First-principles data

compound, symmetry, system, theory, remark, lowest energy change on exchanging the positions of two dissimilar atoms [eV]
NiAs-type NiBi, -, -, DFT-r2SCAN, another defect is cheaper, 3.71
Ca2Pd2Bi, Immm, -, DFT-r2SCAN, -, 0.84
Y4RuCd, F-43m, -, DFT-r2SCAN, -, 0.97
Heusler Co2FeGe, -, -, DFT-r2SCAN, -, 0.90
MnZn5, P-62m, elements: metals, DFT-r2SCAN, -, -0.04
Zr3WN6, Cmc21, -, DFT-r2SCAN, -, 2.72
BaCaHgTe3, Cmcm, -, r²SCAN+rVV10, -, 0.88
LaAl4, I4/mmm, -, DFT-r2SCAN, -, 3.06
IrAsTe, P213, -, r²SCAN+rVV10, -, 0.25
Ag2HgGeSe4, I-4, elements: metals, r²SCAN+rVV10, -, 0.11
SrMg2Cd9, I41/amd, elements: metals, DFT-PBEsol, -, -0.05
Ca3InP3, Pnma, -, DFT-r2SCAN, -, 1.33
hexagonal perovskite Ba5Nb4O15, -, -, DFT-r2SCAN, -, 4.36
spinel MnFe2O4, Fd-3m, -, r²SCAN+U, -, 0.46
Ge4TeSe3, P3m1, elements: metals, r²SCAN+rVV10, -, 1.72
ScCu2Al, Fm-3m, -, DFT-r2SCAN, -, 1.25
CuHg2InS4, I-4, elements: metals, DFT-r2SCAN, -, 0.25
MoGeSi, P4/nmm, -, DFT-r2SCAN, -, 0.59
Cu2BeSiS4, I-4, elements: metals, DFT-HSE06, -, 0.70
LaFeSi2, Cmcm, -, DFT-r2SCAN, -, 1.41
YCo3, Cmcm, -, DFT-r2SCAN, -, 1.88
Cu3AsTe4, I-42m, -, r²SCAN+rVV10, -, 0.96
TlPrTe4, P4/nbm, -, DFT-r2SCAN, -, 1.29
VRh, Cmmm, -, DFT-r2SCAN, -, 1.62